DFT results

Bi4O4Cl3Br (Amm2), neutral Br interstitial, 24-atom cell | LDA (remark: doubtful) | total magnetic moment per cell: 0.333 μ_B | maximum local spin moment: 0.119 μ_B
MoCrS2Se2 (P3m1), neutral Se vacancy (next to 3 Cr), 24-atom cell | rev-vdW-DF2 (remark: doubtful: the moment doesn't fit the electron count, so bands are partly filled on this k-mesh) | total magnetic moment per cell: 3.25 μ_B | maximum local spin moment: 1.477 μ_B
monoclinic Cd₃Mg₂O₅ (C2/m), neutral magnesium vacancy (V_{Mg}), 30-atom supercell | PBE | total magnetic moment per cell: 2 μ_B | maximum local spin moment: 0.162 μ_B
rhombohedral BiLaO₃ (R3c), substitutional tin on the bismuth site (Sn_{Bi}), 1/6 substitution | PBEsol | total magnetic moment per cell: 1 μ_B | maximum local spin moment: 0.293 μ_B
trigonal Zn₃MgO₄ (P3m1), substitutional manganese on the zinc site (Mn_{Zn}) (site 3 of 3), 1/12 substitution | PBE | total magnetic moment per cell: 4.993 μ_B | maximum local spin moment: 4.818 μ_B
cubic BaSnO3 (Pm-3m), Au substituting for Ba, 25% Au | LAK | total magnetic moment per cell: 1 μ_B | maximum local spin moment: 0.500 μ_B
orthorhombic carbon (Fmmm), substitutional nitrogen atom (N_{C}), 1/48 substitution | PBE+rVV10L (remark: doubtful) | total magnetic moment per cell: 0.222 μ_B | maximum local spin moment: 0.019 μ_B
orthorhombic lithium orthovanadate (Pmn2₁), neutral copper at an interstitial site (Cuᵢ), 32-atom supercell | PBEsol | total magnetic moment per cell: 0.998 μ_B | maximum local spin moment: 0.337 μ_B